Crystal  Symmetry  Theory  Remark  Maximum zone-center phonon frequency (no LO-TO splitting) [1/cm]
tetragonal calcium hafnate (CaHfO<sub>3</sub>)  I4/mcm  r2SCAN meta-GGA  has imaginary modes; without LO-TO splitting  851
orthorhombic BaS<sub>2</sub>Te  Imm2  r2SCAN+rVV10  without LO-TO splitting  355
rhombohedral O<sub>12</sub>P<sub>3</sub>SbZr  R3c  r2SCAN meta-GGA  has imaginary modes; without LO-TO splitting  1292
orthorhombic copper niobate (CuNb<sub>2</sub>O<sub>6</sub>)  Pbcn  PBEsol+U  without LO-TO splitting  896